Simulation summary

crystal & case & method & remark & result \\
\hline
7-layer-thick WS$_2$ film stacked AbA-BcB-CaC-AbA-BcB-CaC-AbA & sites labeled bottom to top, uppercase for anions and lowercase for cations & rev-vdW-DF2 & not checked against measurements & valence-band maximum (VBM) vs. vacuum above the slab -5.454 eV; conduction band minimum relative to the top vacuum level -4.541 eV \\
5-layer stack of WSe2 in AbA BcB CaC AcA CaC stacking & sites labeled bottom to top, uppercase for anions and lowercase for cations & rev-vdW-DF2 with spin-orbit coupling & not checked against measurements & E$_v$(Γ) vs. top-surface vacuum level -5.050 eV; layer-projected weight of the valence band maximum (VBM) on layer 1 from the bottom 2 %; layer-projected weight of the valence band maximum (VBM) on layer 2 from the bottom 16 %; layer-projected weight of the valence band maximum (VBM) on layer 3 from the bottom 39 %; layer-projected weight of the valence band maximum (VBM) on layer 4 from the bottom 35 %; layer-projected weight of the valence band maximum (VBM) on layer 5 from the bottom 8 % \\
5-layer MoS$_2$ slab with the stacking sequence AbA BcB AbA CaC AcA & sites labeled bottom to top, uppercase for anions and lowercase for cations & rev-vdW-DF2 & not checked against measurements & valence-band maximum (VBM) vs. vacuum above the slab -5.451 eV; conduction band minimum relative to the top vacuum level -4.545 eV \\